Computed values

| compound | case | functional | remark | net Nb growth per cycle (100 °C) [atoms/nm²] | net Si growth per cycle (100 °C) [atoms/nm²] |
|---|---|---|---|---|---|
| Nb(CH3O)5/SiH2I2 thermal ALD of NbSi2 (Nb(CH3O)5 dosed first) on Si-terminated NbSi2(10-12) | doses: 10 Pa for 2 s then 100 Pa for 10 s, with 5 s purges | a mean-field microkinetic model on rev-vdW-DF2 (worse than guessing on published processes) | this model missed its lab check; growth from the precursor alone may be false; the model has no sink for the precursor's carbon, so any that stays limits growth; some by-products' volatility is assumed; saturation is unsure, as dense layers rebuild the surface; no growth of NbSi2, with solid SiO2 favoured; that may be false, as this functional puts deposition too far uphill; not yet steady | 0.00 | 0.00 |